| Compound | Symmetry | System | Theory | Remark | Result |
|---|---|---|---|---|---|
| La4 O19 Re6 | I23, no. 197 | - | r2SCAN | - | density 8.85 g/cm³; energy above competing phases -11 meV/atom; cohesive energy 6.43 eV/atom; states at Fermi level 0.09 per eV per atom |
| Cd8 Hg7 Se8 Ta1 Te8 | P1, no. 1 | - | r2SCAN+rVV10 | the magnetic order is undecided | largest atomic moment 0.97 μB; magnetisation 0.00 T; size of the spin polarisation at Fermi level 0.00 %; lead of parallel spins over the best other order -3 meV per magnetic atom |
| HfReSi | P-62m | - | r2SCAN | - | density 13.91 g/cm³; energy above competing phases -226 meV/atom; cohesive energy 7.01 eV/atom; states at Fermi level 0.22 per eV per atom |
| Bi1 Sc2 Te1 | Pbcm, no. 57 | (210) surface | r2SCAN+rVV10 | - | work function 4.2 eV |
| zinc-blende GeSi | - | - | HSE06 | - | formation energy 0.0 eV/atom |
| O6 Sn1 Ti2 | P42/mnm, no. 136 | point defect F(O) | the study of a defect in HSE06 (with r2SCAN's lattice and size correction) | - | dopant donor level below the conduction-band bottom, by HSE06 0.21 eV; defect's deepest level by HSE06, from the nearer band edge 0.21 eV |
| BiInS2 | P21/m | (100) surface | RPBE | relaxed again to a volume 10% larger than its try's | adsorption energy of H by RPBE 0.47 eV |
| Cd1 K6 O4 | P63mc, no. 186 | (10-10) surface | r2SCAN+rVV10 | - | surface energy 0.4 J/m2 |
| Cu2 Mg1 O4 | I41/a, no. 88 | - | r2SCAN | - | formation energy -1.3 eV/atom |
| yttrium oxytungstate | P212121, no. 19 | - | HSE06 | - | theoretical least direct gap 4.85 eV; theoretical band gap with spin-orbit coupling 4.78 eV |
| Bi3 Cl1 O4 | C2/c, no. 15 | - | r2SCAN | - | magnetic moment 0.0 μB/atom |
| CuHf4N3 | R-3m | - | r2SCAN | - | volume 13 Å³/atom |